{"formula": "Co₂CuNi", "sg": "R3m", "case": "(112̄0) facet, 6.2 Å thin film", "xc": "HSE06 hybrid DFT", "magnetic moment [μB/atom]": 1.2}